DFT results

crystal & symmetry & system & theory & remark & phonon frequency at 50% thermal conductivity accumulation [THz] & MFP at the 50% point of the phonon thermal conductivity accumulation function [nm] \\
\hline
4H-SiC & P6$_3$mc, No. 186 & Fe$_{Si}$, 4H phase, Si h site, -1 charge state with 5 unpaired electrons, 1×10²⁰ defects per cm³, without scattering by free carriers, at 300 K in the relaxation time approximation & PBEsol (partly with r2SCAN force constants) + T-matrix and Boltzmann transport & the same calculation in r2SCAN missed its lab check on dopants that give free carriers; the defect's scattering is probably a little low; leaves out scattering by the defect's spin or reorientation & 3.1 & 1300 \\